Computed values

RPBE gives a single Ti adatom at an A step (with a square microfacet) of Ag(111) (remark: the same calculation in r2SCAN+rVV10 missed its lab check on barriers; the adatom is metastable, as it's lower once it enters or rearranges the surface) a hopping barrier on the upper terrace of 0.035 eV, a hopping barrier along the step's foot of 0.272 eV, a barrier for descending the step by a hop, from its upper edge of 0.560 eV, a Ehrlich-Schwoebel barrier by a hop (descent saddle less terrace saddle) of 0.592 eV, a barrier for descending the step by exchange, from its upper edge of 0.036 eV and a Ehrlich-Schwoebel barrier by exchange (descent saddle less terrace saddle) of 0.068 eV.